AlBaLiSb2 in No. 119 by SOGGA11 -> theoretical minimum vertical band gap 0.664 eV
MoRu2Ni in P-6m2, at 6 GPa by r2SCAN meta-GGA -> average volume per atom 13.2 A^3/atom
SrZn in Cmcm, on the lattice of SrAl by SG4 -> density of electronic states g(E) within roughly 0.2 eV on either side of the Fermi level 0.917 states/eV per atom, average band velocity magnitude at EF 3.735 10⁵ m/s
Ca2Zn3CdGa2Al2 in C2 by PET-OMat-S (machine-learned potential) -> G_VRH 27.85 GPa, E_Hill 71.01 GPa, Γ-point frequency of the computational cell's topmost phonon branch 263.0 1/cm, mixing energy relative to CaZn2GaAl and CaCd2GaAl in the Imm2 structure 11.46 meV per atom, polycrystalline Poisson's ratio ν (Hill average) 0.275, longitudinal sound speed in the polycrystalline material 4.355 km/s
Al2KNaSi2 in No. 99 by SevenNet-0 (machine-learned potential) -> frequency of the lowest Γ-point optical mode (negative values denote imaginary frequencies) 90.12 1/cm
Ga4Te3Se in Pm, +4.5% shear strain between [100] and [010] by r2SCAN+D3(BJ) -> E_strain 5.844 meV per atom, shearing stress (τ) 1.432 GPa
Co4ScZn in No. 216, +4.5% strain along the [111] axis, no transverse cell relaxation by PET-OMat-S (machine-learned potential) -> E_strain 15.47 meV per atom, σ_uniaxial (tensile > 0) 8.136 GPa
CoGePt in No. 216 by HSE06 hybrid DFT (remark: doubtful: a missing or small moment may come from starting with too little spin, or none) -> average volume per atom 14.6 A^3/atom
AuTi3 in No. 123, ε_biax = +1% in the (001) plane by r2SCAN meta-GGA (remark: without LO-TO splitting) -> highest-frequency Γ mode without LO–TO splitting 280 1/cm
Ca2Cu2Ge2C in C2/m by r2SCAN meta-GGA -> ΔEf -0.17 eV atom⁻¹
chalcopyrite CuGaSe2 in I-42d, at 1 GPa by DFT (PBEsol) -> incompressibility 75 GPa; vs observed: CuGaSe2 (chalcopyrite, I-42d) at ambient pressure: bulk modulus 71 GPa
Br4H2IIn in No. 1 by DFT-LDA -> theoretical band gap 2.13 eV